DFT results

formula	space group	system	functional	remark	result
monoclinic hafnium oxide	P2_1/c, no. 14	Ti-for-Hf substitution paired with an Y-for-Hf substitution (TiHf–YHf), charge 0, spin 1/2, about C1 symmetry, nucleus: Hf with 7 O at 2.01 to 2.28 Å, 2.16 Å from the atom with the most spin	r2SCAN on HSE06 geometries	a lower, rearranged state exists; the isotropic part lacks core polarization	¹⁷⁷Hf Fermi contact hyperfine interaction -14.3 MHz; ¹⁷⁷Hf dipolar HFC A_dip (A∥ = A_iso + 2A_dip) 0.56 MHz
(110)-oriented GaP with a clean surface	-	etch step (*P)2(*PH)GaF → the surface without it + GaF(g) (GaF leaving; once the site has reacted with 1 HF), 1.25 nm² slab cell	r2SCAN+rVV10	not checked against measurements; a spin crossing wasn't calculated; a structure isn't fully relaxed; it's only for a move to another site; its electronic state is in doubt; the saddle may be that of another motion	activation barrier 3.17 eV; reverse activation energy from the adsorbed products 1.18 eV
wurtzite GaN	P63mc	Au on Ga's site, charge -1, spin 1/2, about C3v symmetry, nucleus: Ga with 4 N at 1.88 to 1.96 Å, 3.21 Å from the atom with the most spin, mean of 6 alike	DD-PBE0 on HSE06 geometries	the isotropic part lacks core polarization	gallium-69 contact hyperfine constant -4.45 MHz; axial hyperfine coupling constant b of ⁶⁹Ga (with A∥ = a + 2b) 0.36 MHz
first transition state for oxidising the Si-Ge bond of the cluster Si(GeH3)(OH)2-GeH3 (modelling SiGe) with H2O2 in water	-	1 further explicit water, etchant at 1 mol/L, multistep oxidation; at this point: Si-O forms and 2 H transfers	ωB97M-V/SMD//B3LYP-D4	-	Wiberg bond index (WBI) for the Si-Ge bond to the departing group 0.77; q_IAO(central Si) 1.25 e; leaving Ge atom charge (IAO) 0.03 e; forming-bond Si–O Wiberg index 0.48
ScAl	Pm-3m	Sn on Al's site, rich limits set by the pure elements or spontaneous vacancies, ignoring other compounds	optB86b-vdW on r2SCAN geometries	not checked against measurements	defect formation energy of dissolved Sn, Sc-rich chemical potentials, bulk Sn reference -0.85 eV; defect formation energy of dissolved Sn, Al-rich chemical potentials, bulk Sn reference 0.10 eV
O at an interstitial site in amorphous In-Ga oxide (In:Ga = 1:1 at. ratio)	-	mean over 4 sites with 1 In + 2 Ga around the defect's anion	HSE06	a learned potential made the glass; not checked against measurements; it may sooner change its charge at some sites; a lower hop is often missed	lowest single-hop barrier (charge -2, the spare oxide ion moves on) 0.91 eV
aqueous acid attack by H3O⁺ on cluster-modeled MoO3 (MoO2(OH)-OMoO2OH) with hydrolytic Mo-O bond rupture	-	hydrolytic pathway, 1 M etchant, 3 added explicit waters	ωB97M-V/SMD//B3LYP-D4	this method missed its lab check; includes the metal's uptake of water; the metal may hold too few waters; forms with a further bridge, which can be much lower, were left out	electronic energy of the entrance-channel complex relative to the separated-reactant asymptote -67.5 kJ mol⁻¹; transition-state electronic energy for Mo–O bond cleavage relative to separated reactants -31.4 kJ mol⁻¹; ΔEel(separated reactants → product complex) -37.9 kJ mol⁻¹
the reactant complex of the gas-phase protolysis Ru(Me-amd)2(CO)2 + CH3OH → Ru(Me-amd)(CH3O)(CO)2 + HMe-amd	-	singlet; HMe-amd: N,N'-dimethylacetamidine, Me-amd: N,N'-dimethylacetamidinate	PW6B95-D3(BJ)//ωB97X-D3(BJ)	not checked against measurements	enthalpy relative to the separated reactants at 298 K -23.9 kJ mol⁻¹
AlN in the NaCl (B1) structure containing 2.08% lithium and 4.17% titanium on the metal sites	-	fully relaxed, single Al45Ti2LiN48 SQS	r²SCAN	the same calculation in HSE06 missed its lab check	computed band gap (counting any defect levels) 1.5 eV
Si vacancy with added 4 H near the interface of SiO2 on the polar faces of 4H-SiC	-	interface 1 (SiO2 on the silicon face, (0001), of 4H-SiC), 0.7 Å into the 4H-SiC	HSE06	one site in one model; a metastable level; the defect moves or rebonds away from this site; includes a wider rearrangement of the stack; its depth differs with its charge; this method missed its lab check	thermodynamic charge-state transition energy (+4/+3) measured from the valence band top of 4H-SiC 0.03 eV
ordered Hf0.5Zr0.5O2	Pc, no. 7	O self-interstitial (O_i), net magnetization 1 μB (q = +1), 0 μB (q = 0)	r²SCAN	one charge is never the lowest (negative U); the host also self-traps holes; from an extrapolated curve; such barriers missed their lab check, and real ones can be far lower	classical hole-capture energy barrier from the crossing of the configuration-coordinate curves, initial charge 0 0.12 eV; Eb (Marcus), hole capture, q = 0 0.14 eV
bixbyite indium oxide	Ia-3, no. 206	N-for-O substitution (NO), charge +3, C1 symmetry, local vibrational mode: the only one, mainly a stretch of O-N	r²SCAN	its lab check passed, but had no case like this	harmonic wavenumber ν̃ 1356 cm-1; harmonic LVM frequency (defect nitrogen as ¹⁵N instead of ¹⁴N) 1332 cm-1; harmonic wavenumber after ¹⁶O → ¹⁸O isotopic substitution of one oxygen atom 1.27 Å from the defect's nitrogen 1321 cm-1